1. triclinic NbSc30GdTe16S32 (P1): r2SCAN+rVV10 formation energy per atom -1.89 eV atom⁻¹
2. Y5Ni3 (Cmcm): DFT-r2SCAN bulk modulus B 52 GPa
3. V2W3O14 (P21/m): r2SCAN+D4 theoretical bandgap 1.49 eV
4. Sr2ScTaO6 (P21/c): PBE0 theoretical bandgap 5.90 eV
5. trigonal Tl2Zr4C2N (P-3m1): DFT-r2SCAN crystal density 8.95 g/cm3, E_hull (compound itself excluded from the hull) 88 meV atom⁻¹, cohesive energy per atom 6.14 eV atom⁻¹, N(E_F) 0.63 per eV per atom
6. La2AlRhO6 (P21/m), (12-1) surface: DFT-r2SCAN surface energy σ 1.46 J m⁻²
7. orthorhombic Sn2YLuBaSe (Pmmn): DFT (LDA) mean atomic volume 27.5 Å^3/atom
8. rhombohedral Pd6HfY (R-3m), (02-21) facet: DFT-r2SCAN work function φ 4.10 eV